YNi3Cu2 (No. 191), +1.5% (0001) biaxial strain, out-of-plane dimension fixed / r2SCAN+rVV10 / density of states within about 0.2 eV of the Fermi energy 0.674 states/eV per atom / E(ε) − E(0) 6.464 meV/atom / direction-averaged in-plane stress σip (positive for tension) 4.896 GPa
AgAuSe2 (No. 12) / DFT-PBEsol / computed bandgap 0.0 eV
cubic zinc monoselenide / mBEEF / computed bandgap 1.9 eV; vs experimental value: band gap 2.7 eV (p-type)
Sr2RuAlO6 (No. 225), (001) biaxial strain, ε = +1% / MS1 (remark: not the ground state) / mean atomic volume 12 Å^3/atom
Nb3IrNi2 (P4/mmm) / PET-OMat-S (machine-learned potential) / wavenumber of the lowest-lying optical phonon at the Brillouin zone centre (negative if imaginary) 77.04 cm^-1
NbCo2Ga (I4/mmm) / PBEsol+DMFT / largest long-lived d-shell local moment in the paramagnetic state 0.578 μB / highest instantaneous on-site magnetic moment of the d electrons 1.697 μB / quasiparticle mass enhancement 1/Z 2.071
Ba2Ga3Si (No. 38) / DFT-PBEsol / computed bandgap 0.0 eV
NbSi2 (P21/m) / vdW-DF / density of states within about 0.4 eV of the Fermi energy 0.395 states/eV per atom